Computed values

When a freestanding sheet of WTiTeSe<sub>3</sub> is calculated with DFT (r2SCAN), the N(E) within ~0.4 eV of E<sub>F</sub> is 0.466 states/eV per atom.

When P substituting for N (next to 3 Mo and 3 Nb) in NbMo3C2N2 (P3m1) (under +1.2% of biaxial strain in the (0001) plane, 1 in 8) is calculated with DFT-PBE, the N(E) within ~0.4 eV of E<sub>F</sub> is 0.301 states/eV per atom.

When neutral molybdenum on the tantalum site (Mo<sub>Ta</sub>) (next to 2 Mo and 6 Ta) in TaMo (R-3m) (supercell of 32 atoms) is calculated with rev-vdW-DF2, the N(E) within ~0.4 eV of E<sub>F</sub> is 0.709 states/eV per atom.

We ran DFT-PBEsol on antimony on the tin site (Sb<sub>Sn</sub>) in Nb<sub>6</sub>InSn (Pm-3) (1 out of 4) (remark: doubtful: the average over energy may be far from the value at the Fermi level itself, and can even change the other way) and found that its N(E) within ~0.4 eV of E<sub>F</sub> is 1.163 states/eV per atom.

When chromium on the manganese site (Cr<sub>Mn</sub>) in Heusler MnNi<sub>2</sub>Al (12.5% Cr-doped) is calculated with DFT-PBE, the N(E) within ~0.4 eV of E<sub>F</sub> is 0.721 states/eV per atom, the spin polarisation of the electronic states near the Fermi level is -23.73 %, the net spin magnetic moment per cell is 31.35 Bohr magnetons and the largest on-site spin moment is 3.273 Bohr magnetons.

We ran DFT-PBEsol on In substituting for Mo in MoOSe (P213) (25% In) and found that its N(E) within ~0.4 eV of E<sub>F</sub> is 0.640 states/eV per atom.

We ran DFT (LDA) on a neutral carbon-site vacancy (V<sub>C</sub>) in C<sub>2</sub>As<sub>2</sub>Te (P-3m1) (supercell of 35 atoms) and found that its N(E) within ~0.4 eV of E<sub>F</sub> is 0.227 states/eV per atom.

We ran rev-vdW-DF2 on In<sub>4</sub>Sb<sub>3</sub>N (P-43m) and found that its N(E) within ~0.4 eV of E<sub>F</sub> is 0.442 states/eV per atom.

We ran DFT (LDA) on the neutral hydrogen interstitial (H<sub>i</sub>) in rock-salt SnSb (Fm-3m) (supercell of 32 atoms) and found that its N(E) within ~0.4 eV of E<sub>F</sub> is 0.463 states/eV per atom.

We ran DFT (r2SCAN) on In substituting for Al (11-fold site) in Pt2Al3 (P-3m1) (1 in 18) and found that its N(E) within ~0.4 eV of E<sub>F</sub> is 0.178 states/eV per atom.

When the neutral oxygen interstitial (O<sub>i</sub>) in NbMoN<sub>2</sub> (P3m1) (supercell of 32 atoms) is calculated with DFT (r2SCAN), the N(E) within ~0.4 eV of E<sub>F</sub> is 0.315 states/eV per atom.

We ran DFT-PBEsol on HfNb<sub>2</sub>WO<sub>8</sub> (Pmmm) and found that its N(E) within ~0.4 eV of E<sub>F</sub> is 0.478 states/eV per atom.

We ran DFT-PBEsol on TaNbS2Se2 (P3m1) (remark: doubtful) and found that its N(E) within ~0.4 eV of E<sub>F</sub> is 0.667 states/eV per atom.

When bismuth at the tellurium position (Bi_Te) (site 2 of 2) in trigonal Sn2SSeTe2 (P3m1) (with 25% bismuth) is calculated with PBE+D3(BJ), the N(E) within ~0.4 eV of E<sub>F</sub> is 0.404 states/eV per atom.

We ran DFT-PBEsol on HfMoCN (P3m1) and found that its N(E) within ~0.4 eV of E<sub>F</sub> is 0.352 states/eV per atom.

We ran DFT-PBE on neutral vanadium on the tantalum site (site 1 of 2) in Ta<sub>2</sub>NbVN<sub>4</sub> (Cm) (supercell of 24 atoms) and found that its N(E) within ~0.4 eV of E<sub>F</sub> is 0.137 states/eV per atom.

We ran DFT (LDA) on a neutral N interstitial in Ti2AlCu (P4/mmm) (32-atom cell) and found that its N(E) within ~0.4 eV of E<sub>F</sub> is 0.889 states/eV per atom.

We ran DFT-PBEsol on jacutingaite (Pt<sub>2</sub>HgSe<sub>3</sub>) and found that its N(E) within ~0.4 eV of E<sub>F</sub> is 0.188 states/eV per atom.

When neutral tungsten on the hafnium site (W<sub>Hf</sub>) in HfTiW<sub>4</sub> (F-43m) (supercell of 24 atoms) is calculated with DFT (r2SCAN), the N(E) within ~0.4 eV of E<sub>F</sub> is 0.467 states/eV per atom.

We ran DFT (r2SCAN) on neutral silver on the indium site (Ag<sub>In</sub>) in alpha′-Ag<sub>3</sub>In (supercell of 32 atoms) (remark: doubtful) and found that its N(E) within ~0.4 eV of E<sub>F</sub> is 0.282 states/eV per atom.

When MoAs (P6<sub>3</sub>/mmc) is calculated with DFT (LDA), the N(E) within ~0.4 eV of E<sub>F</sub> is 0.505 states/eV per atom.

When Al<sub>2</sub>InB<sub>3</sub>Sb<sub>3</sub>As<sub>3</sub> (Cm) is calculated with WC, the N(E) within ~0.4 eV of E<sub>F</sub> is 0.103 states/eV per atom.

We ran DFT (r2SCAN) on tungsten on the molybdenum site (W<sub>Mo</sub>) in WC-type MoN (P-6m2) (25% W-doped) and found that its N(E) within ~0.4 eV of E<sub>F</sub> is 0.535 states/eV per atom.

When a neutral platinum-site vacancy (V<sub>Pt</sub>) (site 2 of 4) in Pt<sub>10</sub>GaAlP<sub>2</sub> (Pmmm) (supercell of 28 atoms) is calculated with DFT-PBEsol, the N(E) within ~0.4 eV of E<sub>F</sub> is 0.235 states/eV per atom.

When a neutral Mg vacancy in MgTi2O4 (I41/amd) (28-atom cell) is calculated with GFN1-xTB (tight binding), the N(E) within ~0.4 eV of E<sub>F</sub> is 0.817 states/eV per atom.

When Ge<sub>3</sub>CSi<sub>6</sub> (Cm) is calculated with DFT-PBEsol, the N(E) within ~0.4 eV of E<sub>F</sub> is 0.055 states/eV per atom.

When CoNiSi<sub>2</sub>As<sub>2</sub> (R3m) is calculated with DFT-PBE, the N(E) within ~0.4 eV of E<sub>F</sub> is 0.460 states/eV per atom.

When Ti<sub>6</sub>InAlC<sub>2</sub> (P4/mmm) is calculated with DFT (r2SCAN), the N(E) within ~0.4 eV of E<sub>F</sub> is 0.642 states/eV per atom.

When AlCo (P4/mmm) is calculated with DFT (r2SCAN), the N(E) within ~0.4 eV of E<sub>F</sub> is 0.370 states/eV per atom, the arithmetic mean of the Voigt and Reuss shear moduli is 134.1 GPa, the E<sub>VRH</sub> is 328.6 GPa, the Voigt-Reuss-Hill Poisson ratio ν<sub>VRH</sub> is 0.226, the longitudinal sound velocity v<sub>l</sub> (polycrystalline) is 7.716 km s⁻¹ and the transverse sound velocity v<sub>t</sub> of the polycrystalline aggregate is 4.594 km s⁻¹. Measurements on AlCo (B2, Pm-3m) find a Young's modulus of 300 GPa (250 K).

We ran DFT-PBE on scandium on the niobium site (Sc<sub>Nb</sub>) in Hf<sub>3</sub>Nb<sub>2</sub>Al<sub>3</sub> (P6<sub>3</sub>/mcm) (25% Sc-doped) and found that its N(E) within ~0.4 eV of E<sub>F</sub> is 0.825 states/eV per atom.

We ran DFT-PBE on a neutral N vacancy (site 1 of 2) in Hf4AlN3 (P63/mmc) (48-atom cell) and found that its N(E) within ~0.4 eV of E<sub>F</sub> is 0.315 states/eV per atom.

We ran DFT-PBE on neutral interstitial oxygen (O<sub>i</sub>) in rutile-type IrO<sub>2</sub> (supercell of 24 atoms) and found that its N(E) within ~0.4 eV of E<sub>F</sub> is 0.446 states/eV per atom.